DFT results

crystal & symmetry & functional & remark & energy of mixing from ScSb2S4Br and ScSb2Se4Br in the C2/m structure [meV/atom] \\
\hline
ScSb$_{2}$Se$_{2}$S$_{2}$Br & C2/m, No. 12 & HSEsol & doubtful: it includes the strain energy of another functional's geometry & -12.26 \\